{"compound": "cubic GaAs", "system": "gallium-sulfur pair (Ga_{As}–S_{As}), charge +1, spin 1, about Cs symmetry, nucleus: As with 4 Ga at 2.45 to 2.49 Å, 3.94 Å from the atom with the most spin, mean of 2 alike", "method": "DD-PBE0 on HSE06 geometries", "remark": "the ground state is unsure", "CQ(⁷⁵As) [MHz]": -25.0, "atomic spin population (Voronoi partitioning) [electrons]": 0.067}
{"compound": "TS2 of Si-N scission by HF(aq) (silicon nitride modeled as the cluster SiF3-NHSiH3)", "system": "1 further explicit water, etchant at 1 mol/L, associative path; at this point: H transfer", "method": "ωB97M-V/SMD//B3LYP-D4", "WBI of the Si–N bond to the leaving group": 0.74, "intrinsic atomic orbital partial charge on the central silicon atom [e]": 2.00, "leaving N atom charge (IAO) [e]": -1.19}
{"compound": "CH3OH* → CH3* + OH* on Rh(100)", "method": "harmonic transition-state theory on optB88-vdW//rev-vdW-DF2", "remark": "the same calculation in rev-vdW-DF2 missed its lab check on barriers", "200 °C forward rate constant, log10(k/s⁻¹)": -1.5, "300 °C forward rate constant, log10(k/s⁻¹)": 1.0, "400 °C forward rate constant, log10(k/s⁻¹)": 2.7, "log10 of the site-normalized backward rate constant in s⁻¹ at unit coverages, 300 °C": -3.8, "log10 of the reactive sticking coefficient at 300 °C": -9.0}
{"compound": "step RuCl4* → RuCl3* + Cl* on H-precovered CsCl-type RuSi(110) (Ru/Si termination, 12.3 H nm⁻²)", "system": "0.97 nm² cell", "method": "r2SCAN+rVV10//rev-vdW-DF2", "remark": "the same calculation in rev-vdW-DF2 missed its lab check on clean surfaces' barriers; the saddle has no imaginary mode on a rigid slab; the layer rearranges into a higher form than its reference, and a lower one may exist; may be bound too weakly, as this method favours another spin", "ETS relative to the gas-phase reactant [eV]": -1.97, "transition-state destabilization relative to the clean surface, both energies referenced to the gas (positive = less stable) [eV]": 2.28}